Simulation summary

| Crystal | Space group | Method | Magnetic moment [μB/atom] |
|---|---|---|---|
| I5PPu4 | C2/m | r2SCAN+U | 0.00 |
| Ba3InSr | C2/m | DFT-r2SCAN | 0.00 |
| PtSi2V2 | P4/mbm | DFT-r2SCAN | 0.00 |
| CoGa5Rh4 | P4/mmm | DFT-r2SCAN | 0.11 |
| CeFeGe3 | I4mm | DFT-r2SCAN | 0.02 |
| Bi2CrTi6 | P-62m | DFT-r2SCAN | 0.00 |
| LaO20Ti11 | P-1 | r2SCAN+U | 0.00 |
| Co9LaNb2 | R-3m | DFT-r2SCAN | 1.17 |